Computed values

* Si at the Σ17 (410)[001] symmetric tilt grain boundary in fcc Cu, sitting substitutionally on Cu positions, solute excess counted as 1.26 solute atoms per nm²: r2SCAN + Landauer transport (remark: this method missed its lab check on pure metals' clean boundaries; may not be converged) solute-induced increase in specific grain boundary resistance 0.047 fΩ m², specific resistance 0.176 fΩ m², mean electron reflection probability 16.6 %, areal Landauer conductance 0.9466 ×10¹⁵ S/m²
* Mn at the symmetric tilt GB in hcp Ru with boundary plane (11-21) and tilt axis [1-100], sitting substitutionally on Ru positions, solute excess counted as 2.39 solute atoms per nm²: r2SCAN + Landauer transport (remark: this method missed its lab check on pure metals' clean boundaries; the functionals differ widely on the added resistance; what a magnetic solute adds depends strongly on the functional; may not be converged) solute-induced increase in specific grain boundary resistance 0.086 fΩ m², specific resistance 0.482 fΩ m², mean electron reflection probability 43.1 %, areal Landauer conductance 0.8933 ×10¹⁵ S/m²
* O at the asymmetric 35.4° grain boundary (1 -4 1)/(-11 -4 5) (Σ27) in bcc Mo, lowest configuration found in the search, areal density 6.33 solute atoms/nm²: LAK + Landauer transport (remark: the same calculation in r2SCAN missed its lab check on pure metals' clean boundaries; the solute changed the boundary's structure) solute-induced increase in specific grain boundary resistance 0.299 fΩ m², specific resistance 1.30 fΩ m², mean probability of electron backscattering into the (1 -4 1) grain for incidence from that grain 60.7 %, mean probability of electron backscattering into the (-11 -4 5) grain for incidence from that grain 60.0 %, areal Landauer conductance 0.4659 ×10¹⁵ S/m²
* Ta on the Ni site at the Σ3 (112)[1-10] symmetric tilt grain boundary of CsCl-type NiAl, GB solute coverage = 1.24 atoms nm⁻²: PBEsol + Landauer transport (remark: the same calculation in r2SCAN missed its lab check on pure metals' clean boundaries; may not be converged) solute-induced increase in specific grain boundary resistance 0.349 fΩ m², specific resistance 0.629 fΩ m², mean electron reflection probability 39.8 %, areal Landauer conductance 0.6322 ×10¹⁵ S/m²
* F solute at the 52.2° asymmetric (3 -4 0)/(2 -11 10) boundary, Σ75, in FCC Rh, lowest configuration found in the search, areal density 3.69 solute atoms/nm²: PBEsol + Landauer transport (remark: the same calculation in r2SCAN missed its lab check on pure metals' clean boundaries; the solute changed the boundary's structure) solute-induced increase in specific grain boundary resistance 0.12 fΩ m², specific resistance 0.544 fΩ m², mean probability of electron backscattering into the (3 -4 0) grain for incidence from that grain 56.0 %, mean probability of electron backscattering into the (2 -11 10) grain for incidence from that grain 55.5 %, areal Landauer conductance 1.025 ×10¹⁵ S/m²